Simulation summary

[DFT-PBEsol] hexagonal Zr₃IrCu₂Zn₃ (P6̄2m): c33 = 159.8 GPa, c44 = 65.22 GPa, Hill-averaged Poisson ratio = 0.317, polycrystalline longitudinal elastic wave velocity vl = 4.915 km s⁻¹, shear sound speed (polycrystalline) = 2.546 km s⁻¹, Debye temperature from elastic wave velocities = 337.9 K
[DFT-PBEsol] Ag2SbTe (P-6m2): c33 = 117.4 GPa, c44 = 18.26 GPa, ħω_p (directional average) = 6.726 eV, in-plane Drude plasma frequency = 6.432 eV, ωp ∥ c = 7.279 eV, mean ρ0 × λ over crystal directions = 10.76 10⁻¹⁶ Ω m²
[DFT-PBEsol] rhombohedral Ti₆GaO (R3̄): c33 = 259.7 GPa, c44 = 57.25 GPa, Hill-averaged Poisson ratio = 0.300, polycrystalline longitudinal elastic wave velocity vl = 6.540 km s⁻¹, shear sound speed (polycrystalline) = 3.494 km s⁻¹, Debye temperature from elastic wave velocities = 474.8 K
[HISS+SOC] tetragonal K₄TeSe (P4/mmm): c33 = 27.98 GPa, c44 = 7.61 GPa, Hill-averaged Poisson ratio = 0.278, polycrystalline longitudinal elastic wave velocity vl = 3.311 km s⁻¹, shear sound speed (polycrystalline) = 1.836 km s⁻¹, Debye temperature from elastic wave velocities = 175.7 K
[DFT-PBEsol] rhombohedral Y₂PtAl₃ (R3̄m): c33 = 196.4 GPa, c44 = 58.99 GPa, ħω_p (directional average) = 4.086 eV, in-plane Drude plasma frequency = 3.911 eV, ωp ∥ c = 4.415 eV, mean ρ0 × λ over crystal directions = 15.02 10⁻¹⁶ Ω m²
[DFT-PBEsol] tetragonal Sr₂CaAu (P4mm): c33 = 37.39 GPa, c44 = 13.77 GPa, ħω_p (directional average) = 3.541 eV, in-plane Drude plasma frequency = 3.350 eV, ωp ∥ c = 3.894 eV, mean ρ0 × λ over crystal directions = 20.39 10⁻¹⁶ Ω m²
[DFT (LDA)] rhombohedral KVCl₆ (R3̄): c33 = 48.28 GPa, c44 = 14.41 GPa, Hill-averaged Poisson ratio = 0.326, polycrystalline longitudinal elastic wave velocity vl = 3.732 km s⁻¹, shear sound speed (polycrystalline) = 1.895 km s⁻¹, Debye temperature from elastic wave velocities = 226.1 K
[DFT-HSE06] hexagonal LuAuO₂ (P6₃/mmc): c33 = 317.8 GPa, c44 = 13.57 GPa, Hill-averaged Poisson ratio = 0.372